DFT results

DD-r²SCAN gives the Sr–vacancy complex (Sr_Hf–V_O) in ferroelectric orthorhombic HfO2 (lowest formation energy configuration for each q) (remark: the supercell may bias an open shell's anisotropy; not checked against measurements) a sensitivity of the defect formation energy to biaxial tensile strain in the (001) plane, charge state -1, electron chemical potential at the VBM of -157 meV/% and a strain derivative of the defect formation energy under uniaxial tension along [100], charge state -1, Fermi level at the VBM of -37 meV/%.
r²SCAN+rVV10 gives the etch step (*CH2)(*O)2SiF + HF(g) + NH3(g) → (*O)2SiF2 + *CH3 + NH3(g) (HF breaking the Si-C back bond, with NH3 as the proton's relay; CH2 in place of one of the site's O neighbours) on α-cristobalite SiO2(101) with 4.9 Q3 silanols per nm² (1.63 nm² supercell) a ZPVE correction to the activation barrier from the adsorbed state of -0.02 eV, a ΔZPE of the transition state relative to the separated reactants of 0.14 eV, a zero-point correction to the co-adsorption energy of both molecules before reaction of 0.16 eV and a reaction ZPE change, ΔZPE_rxn (separated products minus separated reactants) of 0.13 eV.